Calculated properties

Compound	Case	Functional	Remark	Ti 2p3/2 core-electron binding energy (CEBE) from E_F on a scale anchored to one measured line [eV]
bare TiN(100) surface	surface Ti atom (bonded to 5 N, and to N of the adsorbate; 0.1 Å below the adsorbate-free surface's top heavy atom) beside intact adsorbed NF3, coverage 0.86 × 10¹⁴ cm⁻²	r2SCAN ΔSCF on r2SCAN+rVV10 geometries	its lab check passed, but had no case like this; its calibration, in a metal, may not carry over; at best metastable, as a reacted form is lower	454.71